## LaVN2(10-10) slab (No. 152), 6.4 Å thick layer
PBEsol results
density of states within about 0.2 eV of the Fermi level: 0.613 states/eV per atom
spin polarisation near the Fermi level: 12.87 %
largest spin moment on one atom: 0.519 μB